{"compound": "β′-TaRu(101) deposited on monoclinic SrBi2O4(100)", "method": "r2SCAN+rVV10", "remark": "this method failed a lab check: work of separation", "work of separation [J/m²]": 1.46}
{"compound": "tetragonal TiAl3(001) deposited on cubic CdS(110), fit 2", "method": "r2SCAN+rVV10", "remark": "this method failed a lab check: work of separation", "work of separation [J/m²]": 1.71}
{"compound": "tetragonal Sr2Nb5O9(001) deposited on orthorhombic NiSi(001)", "method": "r2SCAN+rVV10", "work of separation [J/m²]": 1.54, "shortest distance across [Å]": 1.77, "contact potential [eV]": -1.70}
{"compound": "orthorhombic ScGe(111) deposited on SnSe(010) [Cmcm]", "method": "r2SCAN+rVV10", "remark": "this method failed a lab check: work of separation", "work of separation [J/m²]": 0.717}
{"compound": "β-Ba2TiO4(10-1) deposited on tetragonal CuGaS2(110)", "method": "r2SCAN+rVV10", "work of separation [J/m²]": 1.13, "shortest distance across [Å]": 1.84, "interface dipole [eV]": -2.81}
{"compound": "Ag(111) on a thortveitite-structured Y2Si2O7(111) substrate", "method": "r2SCAN+rVV10", "remark": "this method failed a lab check: a work of adhesion's change between two substrates", "work of separation [J/m²]": 0.670, "work of adhesion (at most twice the metal's surface energy) [J/m²]": 0.667, "contact angle [degrees]": 118}
{"compound": "I4/mcm W2B(101) on P63/m Si3N4(10-10)", "method": "r2SCAN+rVV10", "remark": "this method failed a lab check: work of separation", "work of separation [J/m²]": 3.32}
{"compound": "fcc Ag(100) deposited on cubic ScPdSb(100)", "method": "r2SCAN+rVV10", "remark": "this method failed a lab check: work of separation", "work of separation [J/m²]": 1.69}
{"compound": "hexagonal C(0001) deposited on hexagonal K3Sb(0001)", "method": "r2SCAN+rVV10", "remark": "this method failed a lab check: work of separation", "work of separation [J/m²]": 0.293}
{"compound": "Os(0001) on HfO2(−111) (baddeleyite structure)", "method": "r2SCAN+rVV10", "remark": "this method failed a lab check: a work of adhesion's change between two substrates", "work of separation [J/m²]": 1.70, "work of adhesion (at most twice the metal's surface energy) [J/m²]": 1.70, "contact angle [degrees]": 122}
{"compound": "P31c Ge3N4(10-10) on Fm-3m PbF2(110)", "method": "r2SCAN+rVV10", "work of separation [J/m²]": 1.39, "shortest distance across [Å]": 1.77, "interface dipole [eV]": 0.396}
{"compound": "rhombohedral As(0001) deposited on tetragonal V3B2(201)", "method": "r2SCAN+rVV10", "work of separation [J/m²]": 2.19, "shortest distance across [Å]": 2.03, "contact potential [eV]": 0.129}
{"compound": "cubic NiAl(110) deposited on chalcopyrite AgGaTe2(110)", "method": "r2SCAN+rVV10", "remark": "this method failed a lab check: work of separation", "work of separation [J/m²]": 1.24}
{"compound": "bcc Ra(100) deposited on bcc W(100), fit 3", "method": "r2SCAN+rVV10", "work of separation [J/m²]": 1.46, "shortest distance across [Å]": 3.08, "contact potential [eV]": -2.08}
{"compound": "cubic GaAs(110) deposited on cubic Si(110), fit 3", "method": "r2SCAN+rVV10", "work of separation [J/m²]": 1.85, "shortest distance across [Å]": 2.39, "interface dipole [eV]": -0.344}
{"compound": "perovskite LaLuO3(001) deposited on rhombohedral NaYS2(10-14)", "method": "r2SCAN+rVV10", "work of separation [J/m²]": 0.844, "shortest distance across [Å]": 2.20, "interface dipole [eV]": -0.369}